Computed values

CoFeF₄ (space group P2₁/c, no. 14) by r2SCAN+U and HSE06 → frequency of the highest polar LO mode 539 1/cm
MgAs₂Se₄ (space group R3̄m, no. 166) by r2SCAN and r2SCAN+rVV10 → frequency of the highest polar LO mode 310 1/cm
LuTa₇O₁₉ (space group P6̄c2, no. 188) by DFT-r2SCAN → frequency of the highest polar LO mode 991 1/cm
MgTa2O6 (space group P42/mnm) by DFT-r2SCAN → frequency of the highest polar LO mode 884 1/cm
LaY2ScSe6 (space group R3) by r2SCAN and r2SCAN+rVV10 → frequency of the highest polar LO mode 268 1/cm
monoclinic Rb₂KInF₆ by DFT-r2SCAN → frequency of the highest polar LO mode 489 1/cm
BeGeN₂ (space group Pna2₁, no. 33) by DFT-r2SCAN → frequency of the highest polar LO mode 933 1/cm
KErP₂S₇ (space group P2₁/c, no. 14) by DFT-r2SCAN → frequency of the highest polar LO mode 641 1/cm
MgP2 (space group P43212) by DFT-r2SCAN → frequency of the highest polar LO mode 466 1/cm
MnSiO₃ (manganese metasilicate) (space group C2/c, no. 15) by r2SCAN+U and HSE06 → frequency of the highest polar LO mode 1105 1/cm
Cs2MgCl4 (space group Pnma) by r2SCAN and r2SCAN+rVV10 → frequency of the highest polar LO mode 409 1/cm
ordered Mg₀.₅Zn₀.₅TiO₃ (space group R3, no. 146) by DFT-r2SCAN → frequency of the highest polar LO mode 791 1/cm
BaGd₂S₄ (space group Pnma, no. 62) by r2SCAN+rVV10 and HSE06 → frequency of the highest polar LO mode 332 1/cm
SrLaAgTeSe₂ (space group Cmcm, no. 63) by r2SCAN and r2SCAN+rVV10 → frequency of the highest polar LO mode 192 1/cm
KH4F5 (space group I41/a) by DFT-r2SCAN → frequency of the highest polar LO mode 3160 1/cm
KH₄C₂PO₆ (space group P2₁, no. 4) by DFT-r2SCAN → frequency of the highest polar LO mode 3113 1/cm
CaTaO2N (space group Pmc21) by DFT-r2SCAN → frequency of the highest polar LO mode 1009 1/cm
FeGa₂(PO₄)₃ (space group C2, no. 5) by r2SCAN+U and HSE06 → frequency of the highest polar LO mode 1191 1/cm
Sr6SnO8 (space group Fm-3m) by DFT-r2SCAN → frequency of the highest polar LO mode 509 1/cm
Na₄Mn₂O₅ (space group Fddd, no. 70) by r2SCAN+U and HSE06 → frequency of the highest polar LO mode 678 1/cm
Lu2MgS4 (space group Fd-3m) by DFT-r2SCAN → frequency of the highest polar LO mode 369 1/cm
ZnAu₂F₈ (space group P2₁/c, no. 14) by DFT-r2SCAN → frequency of the highest polar LO mode 649 1/cm
brannerite-type magnesium metavanadate by DFT-r2SCAN → frequency of the highest polar LO mode 1014 1/cm
RbGdW₂O₈ (space group C2/c, no. 15) by r2SCAN and HSE06 → frequency of the highest polar LO mode 943 1/cm